{"formula": "GaB3N2P2", "case": "isolated sheet", "xc": "PET-OMat-S (machine-learned potential)", "average in-plane Young's modulus Y2D [N/m]": 171.2}
{"formula": "trigonal Ti3SeTe5", "sg": "P3m1", "xc": "HSE06+D3(BJ)", "D(E) averaged from about 0.2 eV below to about 0.2 eV above EF [states/eV per atom]": 0.265}
{"formula": "tetragonal InZn3Ca", "sg": "I4mm", "case": "(100) biaxial strain, ε = +2%", "xc": "LDA", "D(E) averaged from about 0.2 eV below to about 0.2 eV above EF [states/eV per atom]": 0.441}
{"formula": "trigonal AlGa3PAs3", "sg": "P3m1", "case": "(10-10) biaxial strain, ε = +1%", "xc": "SCAN+rVV10", "calculated Eg^dir [eV]": 1.020}